{"formula": "CH3CCH adsorbed on the Al/Ru-terminated RuAl(110) surface", "xc": "RPBE//rev-vdW-DF2", "remark": "the same calculation in rev-vdW-DF2 missed its lab check on binding energies", "Gibbs adsorption energy within the harmonic approximation at 200 °C and 10 Pa [eV]": -0.78, "Gibbs adsorption energy within the harmonic approximation at 300 °C and 10 Pa [eV]": -0.51, "Gibbs adsorption energy within the harmonic approximation at 400 °C and 10 Pa [eV]": -0.24}
{"formula": "NO adsorbed on Al/Cu-terminated θ-CuAl2(101)", "xc": "RPBE//rev-vdW-DF2", "remark": "the same calculation in rev-vdW-DF2 missed its lab check on binding energies", "Gibbs adsorption energy within the harmonic approximation at 200 °C and 10 Pa [eV]": -0.90, "Gibbs adsorption energy within the harmonic approximation at 300 °C and 10 Pa [eV]": -0.64, "Gibbs adsorption energy within the harmonic approximation at 400 °C and 10 Pa [eV]": -0.38}
{"formula": "adsorbed CH3Br on Sc–Si-terminated ScSi(010) (lattice constants ordered c < a < b)", "xc": "rev-vdW-DF2", "remark": "this method missed its lab check on binding energies", "Gibbs adsorption energy within the harmonic approximation at 200 °C and 10 Pa [eV]": 0.36, "Gibbs adsorption energy within the harmonic approximation at 300 °C and 10 Pa [eV]": 0.57, "Gibbs adsorption energy within the harmonic approximation at 400 °C and 10 Pa [eV]": 0.78}
{"formula": "Pt(CH3)3Cp adsorbed on Pt(111)", "xc": "r2SCAN+rVV10//rev-vdW-DF2", "remark": "the same calculation in rev-vdW-DF2 missed its lab check on binding energies", "Gibbs adsorption energy within the harmonic approximation at 200 °C and 10 Pa [eV]": -0.27, "Gibbs adsorption energy within the harmonic approximation at 300 °C and 10 Pa [eV]": 0.02, "Gibbs adsorption energy within the harmonic approximation at 400 °C and 10 Pa [eV]": 0.30}
{"formula": "SiI4 adsorbed on the Si-terminated HfSi(210) surface (b < c < a)", "xc": "r2SCAN+rVV10//rev-vdW-DF2", "remark": "the same calculation in rev-vdW-DF2 missed its lab check on binding energies; an adsorbate has partly split; a pose with a barely broken bond is lower; some starts fell apart, so it may be short-lived", "Gibbs adsorption energy within the harmonic approximation at 200 °C and 10 Pa [eV]": -2.02, "Gibbs adsorption energy within the harmonic approximation at 300 °C and 10 Pa [eV]": -1.77, "Gibbs adsorption energy within the harmonic approximation at 400 °C and 10 Pa [eV]": -1.52}
{"formula": "C6H6 surface species on tetragonal MoSi2(110) with Mo and Si in the outermost layer", "xc": "optB88-vdW//rev-vdW-DF2", "remark": "the same calculation in rev-vdW-DF2 missed its lab check on binding energies", "Gibbs adsorption energy within the harmonic approximation at 200 °C and 10 Pa [eV]": 0.31, "Gibbs adsorption energy within the harmonic approximation at 300 °C and 10 Pa [eV]": 0.54, "Gibbs adsorption energy within the harmonic approximation at 400 °C and 10 Pa [eV]": 0.76}
{"formula": "Rh(111) with adsorbed Rh(CH2CHCH2)3", "xc": "rev-vdW-DF2", "remark": "this method missed its lab check on binding energies", "Gibbs adsorption energy within the harmonic approximation at 200 °C and 10 Pa [eV]": -0.57, "Gibbs adsorption energy within the harmonic approximation at 300 °C and 10 Pa [eV]": -0.29, "Gibbs adsorption energy within the harmonic approximation at 400 °C and 10 Pa [eV]": -0.02}
{"formula": "HCHO adspecies on the Al termination of Ni2Al3(10-11)", "xc": "r2SCAN+rVV10//rev-vdW-DF2", "remark": "the same calculation in rev-vdW-DF2 missed its lab check on binding energies", "Gibbs adsorption energy within the harmonic approximation at 200 °C and 10 Pa [eV]": -1.46, "Gibbs adsorption energy within the harmonic approximation at 300 °C and 10 Pa [eV]": -1.20, "Gibbs adsorption energy within the harmonic approximation at 400 °C and 10 Pa [eV]": -0.94}
{"formula": "BH2I adsorbed on Mo(111)", "xc": "optB88-vdW//rev-vdW-DF2", "remark": "the same calculation in rev-vdW-DF2 missed its lab check on binding energies; some starts fell apart, so it may be short-lived", "Gibbs adsorption energy within the harmonic approximation at 200 °C and 10 Pa [eV]": 0.46, "Gibbs adsorption energy within the harmonic approximation at 300 °C and 10 Pa [eV]": 0.69, "Gibbs adsorption energy within the harmonic approximation at 400 °C and 10 Pa [eV]": 0.90}
{"formula": "AlH2F adsorbed on Al-terminated D023-ZrAl3(110)", "xc": "RPBE//rev-vdW-DF2", "remark": "the same calculation in rev-vdW-DF2 missed its lab check on binding energies", "Gibbs adsorption energy within the harmonic approximation at 200 °C and 10 Pa [eV]": -0.32, "Gibbs adsorption energy within the harmonic approximation at 300 °C and 10 Pa [eV]": -0.06, "Gibbs adsorption energy within the harmonic approximation at 400 °C and 10 Pa [eV]": 0.19}
{"formula": "Al(CH3CH(CH2)CH3)2(Me-amd) adsorbed on Al-terminated NiAl(100)", "case": "Me-amd: N,N'-dimethylacetamidinate", "xc": "rev-vdW-DF2", "remark": "this method missed its lab check on binding energies; some starts fell apart, so it may be short-lived", "Gibbs adsorption energy within the harmonic approximation at 200 °C and 10 Pa [eV]": -1.31, "Gibbs adsorption energy within the harmonic approximation at 300 °C and 10 Pa [eV]": -0.94, "Gibbs adsorption energy within the harmonic approximation at 400 °C and 10 Pa [eV]": -0.58}
{"formula": "AlH2(acac) adsorbed on Al/Cu-terminated η2-CuAl(001) (axes b < c < a)", "case": "acac: acetylacetonate", "xc": "r2SCAN+rVV10//rev-vdW-DF2", "remark": "the same calculation in rev-vdW-DF2 missed its lab check on binding energies", "Gibbs adsorption energy within the harmonic approximation at 200 °C and 10 Pa [eV]": -1.35, "Gibbs adsorption energy within the harmonic approximation at 300 °C and 10 Pa [eV]": -1.03, "Gibbs adsorption energy within the harmonic approximation at 400 °C and 10 Pa [eV]": -0.70}
{"formula": "H2O2 adsorbed on Co(0001)", "xc": "rev-vdW-DF2", "remark": "this method missed its lab check on binding energies; some starts fell apart, so it may be short-lived", "Gibbs adsorption energy within the harmonic approximation at 200 °C and 10 Pa [eV]": 0.52, "Gibbs adsorption energy within the harmonic approximation at 300 °C and 10 Pa [eV]": 0.74, "Gibbs adsorption energy within the harmonic approximation at 400 °C and 10 Pa [eV]": 0.96}
{"formula": "CH3NCHC(CH2)OH(ads) on the mixed Ni–Si termination of NiSi(010) (unit cell edges b < a < c)", "xc": "r2SCAN+rVV10//rev-vdW-DF2", "remark": "the same calculation in rev-vdW-DF2 missed its lab check on binding energies", "Gibbs adsorption energy within the harmonic approximation at 200 °C and 10 Pa [eV]": -1.75, "Gibbs adsorption energy within the harmonic approximation at 300 °C and 10 Pa [eV]": -1.45, "Gibbs adsorption energy within the harmonic approximation at 400 °C and 10 Pa [eV]": -1.14}
{"formula": "HCHO adsorbed on the Si/Ti-terminated Ti5Si3(0001) surface", "xc": "RPBE//rev-vdW-DF2", "remark": "the same calculation in rev-vdW-DF2 missed its lab check on binding energies; the program warned about an electronic state", "Gibbs adsorption energy within the harmonic approximation at 200 °C and 10 Pa [eV]": -0.94, "Gibbs adsorption energy within the harmonic approximation at 300 °C and 10 Pa [eV]": -0.68, "Gibbs adsorption energy within the harmonic approximation at 400 °C and 10 Pa [eV]": -0.42}
{"formula": "H2O adsorbed on the Hf/N-terminated HfN(100) surface", "xc": "rev-vdW-DF2", "remark": "this method missed its lab check on binding energies", "Gibbs adsorption energy within the harmonic approximation at 200 °C and 10 Pa [eV]": 0.28, "Gibbs adsorption energy within the harmonic approximation at 300 °C and 10 Pa [eV]": 0.49, "Gibbs adsorption energy within the harmonic approximation at 400 °C and 10 Pa [eV]": 0.70}
{"formula": "AlH2(Me-amd) fragment at the Al/Sc-terminated Al3Sc (111) surface", "case": "Me-amd: N,N'-dimethylacetamidinate", "xc": "r2SCAN+rVV10//rev-vdW-DF2", "remark": "the same calculation in rev-vdW-DF2 missed its lab check on binding energies; some starts fell apart, so it may be short-lived", "Gibbs adsorption energy within the harmonic approximation at 200 °C and 10 Pa [eV]": 0.03}
{"formula": "SiCl3CH3 adsorbed on the TiSi2 (131) facet terminated by silicon and titanium (C54 structure, a axis shortest, c axis longest)", "xc": "rev-vdW-DF2", "remark": "this method missed its lab check on binding energies", "Gibbs adsorption energy within the harmonic approximation at 200 °C and 10 Pa [eV]": 0.27, "Gibbs adsorption energy within the harmonic approximation at 300 °C and 10 Pa [eV]": 0.51, "Gibbs adsorption energy within the harmonic approximation at 400 °C and 10 Pa [eV]": 0.75}
{"formula": "SiI3CH2CHCH2 adsorbed on the Co/Si-terminated CoSi2(110) surface", "xc": "r2SCAN+rVV10//rev-vdW-DF2", "remark": "the same calculation in rev-vdW-DF2 missed its lab check on binding energies", "Gibbs adsorption energy within the harmonic approximation at 200 °C and 10 Pa [eV]": -0.37, "Gibbs adsorption energy within the harmonic approximation at 300 °C and 10 Pa [eV]": -0.03, "Gibbs adsorption energy within the harmonic approximation at 400 °C and 10 Pa [eV]": 0.30}